DFT results

* Al2In4N5Sb (space group Cm): r2SCAN meta-GGA density of states within about 0.4 eV of the Fermi energy 0.216 states/eV per atom
* Bi2VBa (space group I4/mmm): SevenNet-l3i5 (machine-learned potential) lowest optical-branch frequency at the BZ center (negative for an imaginary mode) 19.72 cm⁻¹
* KAlF4 (potassium aluminium tetrafluoride) (space group I-4m2), [100]–[001] shear strain: +4.5%: HSE06+D3(BJ)-ATM calculated Eg (direct) 8.620 eV
* SiGe (space group Cm): DFT (PBE) bulk modulus B 74 GPa
* TiSi3O8 (space group R3m): DFT-LDA (remark: doubtful: the result may have an error that comes from the set-up or the analysis) effective mass of electrons 4.48 m₀
* Cu2Ni (space group I4/mmm): MACE-MPA-0 (machine-learned potential) V/N 11.6 A^3/atom
* Hg3P2 (space group Pn-3m): DFT-LDA density of states within about 0.2 eV of the Fermi energy 0.431 states/eV per atom
* AlBiPAs (space group Pmm2): DFT (PBEsol) V/N 27.1 A^3/atom
* TaWC2 (space group P4/mmm), fixed NbTaC2 cell: DFT-LDA density of states within about 0.2 eV of the Fermi energy 0.406 states/eV per atom, mean Fermi velocity ⟨vF⟩ 8.174 10⁵ m/s
* SnZrPb2O6 (space group P4/mmm): SevenNet-0 (machine-learned potential) V/N 14.4 A^3/atom
* Nb2TaCN2 (space group P3m1): DFT-LDA (remark: doubtful: it includes the strain energy of another functional's geometry) formation energy per atom -1.15 eV/atom
* Ag (space group Fm-3m): DFT (PBEsol) elastic-constant Debye temperature TD 239.2 K [observed: Debye temperature 225 K (fcc, bulk value)]